Computed values

With GGA-PBE, we obtain for ordered NiGe0.5Si0.5 [Pmc21, #26] (under uniaxial strain of +3% in the [100] direction) a density of states within about 0.2 eV of the Fermi level of 0.257 states/eV per atom.
Calculations on Nb2CO [P3m1, #156] with WC yield a density of states within about 0.2 eV of the Fermi level of 0.293 states/eV per atom and a mean Fermi velocity of 2.765 10⁵ m/s.
Calculations on Li5PS4Cl2 [Amm2, #38] with LAK yield a mean electron mass of 1.16 m_e.
With PET-OMAD-S (machine-learned potential), we obtain for ZnC2Se2 [Pc, #7] a bulk modulus of 68 GPa.
With PET-OMAD-S (machine-learned potential), we obtain for ordered Mg0.2Zn0.8O [C2/m, #12] (under uniaxial strain of +1.5% in the [001] direction) a volume of 10 Å³/atom.
With DFT-LDA, we obtain for PdNi3Sn4 [Pm] (+3% biaxial strain in the (100) plane) a volume of 17 Å³/atom.
With GGA-PBE, we obtain for Hf2N [P42/mnm, #136] (under uniaxial strain of +3% in the [001] direction) a mean transverse strain of -0.649 %.
With GGA-PBE, we obtain for Pt3NiSe4 [R3m] a density of states within about 0.2 eV of the Fermi level of 0.562 states/eV per atom.